{"compound": "monoclinic Ga2O3", "system": "F incorporated on the O sublattice neighboring In incorporated on the Ga sublattice, charge +1, on the Ga site with 6 O at 1.94 to 2.07 Å and the O site with 3 Ga at 1.84 to 1.94 Å, atom: In with 5 O at 2.05 to 2.17 Å and 1 F at 2.23 Å, part of the defect", "method": "HSE06 ΔSCF on r²SCAN geometries", "remark": "such values missed their lab check, which had only other elements", "core-level In 3d binding-energy shift (relative to In on Ga's site at charge 0) [eV]": 0.82}